DFT results

interface between SiO$_{2}$ and Si(001), Si dangling bond (backed by three Si, a model of the Pb1 centre) with Sb in place of the Si near the interface, 0.7 Å into the Si from interface 2 by r2SCAN meta-GGA (remark: one site in one model; not checked against measurements) -> passivation reaction energy (negative if exothermic) exchanging atoms with rhombohedral Sb and Si (Fermi level at mid-gap of Si) -1.03 eV
tantalum nitride (TaN) [P$\bar{6}$m2], C$_{\mathrm{i}}$, most stable site, C taken from diamond by r²SCAN+rVV10 on rescaled r²SCAN geometries (remark: not checked against measurements) -> E$_{sol}$ (no ZPE) 6.04 eV